Calculated properties

crystal  functional  remark  result
tetragonal TlInSe2 (211)/tetragonal MgGeAs2 (001) interface  r²SCAN+rVV10  -  work of separation W_sep 0.684 J m⁻²; shortest interatomic distance across the interface 2.44 Å; interfacial dipole -0.233 eV
hexagonal CoSn (0001)/cubic NiAl (111) interface  r²SCAN+rVV10  -  work of separation W_sep 3.52 J m⁻²; shortest interatomic distance across the interface 2.33 Å; work function difference (CoSn minus NiAl) 0.328 eV
ZrO2 with an Au3Nb metal gate  r²SCAN with HSE06 band edges  a learned potential made the glass; doubtful  Schottky barrier Φp 3.41 eV
MgTi on amorphous SiO2  DFT-r2SCAN  a learned potential made the glass  effective metal work function 3.30 eV; work function Φ of the detached electrode 3.32 eV; unrelaxed work of separation 1.57 J m⁻²